{"compound": "VSnO4", "space_group": "Cmmm", "system": "1 + 1 superlattice", "method": "LAK", "remark": "doubtful: it includes the strain energy of another functional's geometry", "formation energy from the elements [eV per atom]": -2.35}
{"compound": "Cu3In", "space_group": "No. 139", "method": "HSE06", "formation energy from the elements [eV per atom]": -0.04}
{"compound": "rhombohedral BiAlO3", "method": "MACE-MPA-0 (machine-learned potential)", "formation energy from the elements [eV per atom]": -2.23}
{"compound": "NiPtSi", "space_group": "P4/nmm", "method": "PET-OMat-S (machine-learned potential)", "elastic constant C44 [GPa]": 56.34, "highest zone-center phonon frequency of the computed cell [cm⁻¹]": 454.1, "isotropic Poisson ratio (VRH)": 0.364, "polycrystalline P-wave velocity [km s⁻¹]": 4.916, "v_t (polycrystal) [km s⁻¹]": 2.271, "Debye temperature from elastic constants [K]": 324.8}
{"compound": "BaSrO2", "space_group": "No. 187", "system": "1 + 1 superlattice", "method": "r2SCAN", "G_Hill [GPa]": 37.95, "E_VRH [GPa]": 98.57, "isotropic Poisson ratio (VRH)": 0.299, "polycrystalline P-wave velocity [km s⁻¹]": 4.813, "v_t (polycrystal) [km s⁻¹]": 2.578, "Debye temperature from elastic constants [K]": 323.1}
{"compound": "U2CuAuSn2", "space_group": "P-6m2", "system": "1 + 1 superlattice", "method": "PBEsol", "formation energy from the elements [eV per atom]": -0.09}
{"compound": "LaAu4In", "space_group": "F-43m", "method": "HSE06", "mean atomic volume [A^3/atom]": 21.2}
{"compound": "wurtzite germanium carbide", "space_group": "No. 186", "method": "PBEsol+D3(BJ)", "mean atomic volume [A^3/atom]": 11.9}
{"compound": "Hg5ZnSe2Te4", "space_group": "P3m1", "method": "r2SCAN", "formation energy from the elements [eV per atom]": -0.27}
{"compound": "MoCoNi3", "space_group": "No. 8", "method": "MACE-MPA-0 (machine-learned potential)", "incompressibility [GPa]": 228}
{"compound": "Cr2HfZrTa2C6", "space_group": "No. 31", "system": "2 + 2 superlattice", "method": "optPBE-vdW", "remark": "not the ground state", "mean density of states in a window of roughly ±0.4 eV centred on E_F [states/eV per atom]": 0.439, "spin polarisation in the vicinity of the Fermi level [%]": 37.15, "highest spin moment of any atom [μ_B]": 2.021}
{"compound": "Ta2Cu3Ni3", "space_group": "No. 187", "method": "r2SCAN", "mean atomic volume [A^3/atom]": 12.6}
{"compound": "Ca4Pt4AlCd", "space_group": "No. 59", "system": "2 + 2 superlattice", "method": "r2SCAN", "calculated bandgap [eV]": 0.00}
{"compound": "Mg2SiGeO6", "space_group": "No. 38", "system": "2 + 2 superlattice", "method": "MACE-MPA-0 (machine-learned potential)", "G_Hill [GPa]": 79.27, "E_VRH [GPa]": 207.9, "isotropic Poisson ratio (VRH)": 0.312, "polycrystalline P-wave velocity [km s⁻¹]": 7.971, "v_t (polycrystal) [km s⁻¹]": 4.169, "Debye temperature from elastic constants [K]": 669.2}
{"compound": "Au4CuIn", "space_group": "No. 65", "method": "HSE06", "calculated bandgap [eV]": 0.00}
{"compound": "Y4C2SeS", "space_group": "No. 160", "system": "1 + 1 superlattice", "method": "PET-OMat-S+D3(BJ) (machine-learned potential)", "G_Hill [GPa]": 63.75, "E_VRH [GPa]": 158.5, "elastic constant C11 [GPa]": 189.8, "elastic constant C12 [GPa]": 57.99, "elastic constant C13 [GPa]": 49.70, "elastic constant C33 [GPa]": 234.9}
{"compound": "Ge2InGaBi2Se2", "space_group": "No. 156", "system": "1 + 1 superlattice", "method": "MACE-MPA-0+D3(BJ) (machine-learned potential)", "G_Hill [GPa]": 10.06, "E_VRH [GPa]": 27.31, "elastic constant C11 [GPa]": 56.69, "elastic constant C12 [GPa]": 28.48, "elastic constant C13 [GPa]": 28.28, "elastic constant C33 [GPa]": 29.38}
{"compound": "BaSrAg4Al2", "space_group": "No. 38", "system": "1 + 1 superlattice", "method": "WC", "mean density of states in a window of roughly ±0.4 eV centred on E_F [states/eV per atom]": 0.564}
{"compound": "NbCo2", "space_group": "Fd-3m", "measured": "formation enthalpy = -13.7 kcal/mol, or -0.198 eV/atom (298 K)", "method": "PBEsol", "formation energy from the elements [eV per atom]": -0.20}
{"compound": "TaNbB4", "space_group": "No. 191", "system": "1 + 1 superlattice", "method": "HSE06", "calculated bandgap [eV]": 0.00}
{"compound": "Ru3Co2Cu", "space_group": "P3m1", "method": "r2SCAN", "mean density of states in a window of roughly ±0.4 eV centred on E_F [states/eV per atom]": 0.781, "spin polarisation in the vicinity of the Fermi level [%]": -27.40, "highest spin moment of any atom [μ_B]": 1.922}
{"compound": "SrCaGe2O6", "space_group": "No. 51", "system": "2 + 2 superlattice", "method": "AM05", "average electron effective mass [m_0]": 0.17}
{"compound": "Ta4Nb2Mo3W3", "space_group": "No. 166", "system": "1 + 1 superlattice", "method": "PET-OMAD-S (machine-learned potential)", "G_Hill [GPa]": 71.40, "E_VRH [GPa]": 193.7, "elastic constant C11 [GPa]": 335.7, "elastic constant C12 [GPa]": 184.3, "elastic constant C13 [GPa]": 166.6, "elastic constant C33 [GPa]": 316.7}
{"compound": "Cu2GeTeSe2", "space_group": "No. 36", "method": "PET-OMat-S (machine-learned potential)", "incompressibility [GPa]": 55}